Computed values

compound, case, method, isotropic ¹⁴N hfcc [MHz], dipolar hyperfine coupling T of ¹⁴N (A∥ = A_iso + 2T) [MHz], ¹⁴N NQCC [MHz], η_EFG, net unpaired spin inside the atomic Voronoi polyhedron [electrons], site-projected net spin of s character (PAW sphere) [electrons]
2H-aluminum nitride, "complex formed by aluminum-site titanium and aluminum-site germanium (Ti(Al)–Ge(Al)), charge -1, spin 1/2, about Cs symmetry, nucleus: N with 3 Al at 1.86 to 1.88 Å and 1 Ti at 2.06 Å, 2.06 Å from the atom with the most spin, mean of 2 alike", HSE06 hybrid DFT, -1.60, 1.07, -0.63, 0.57, 0.023, -0.001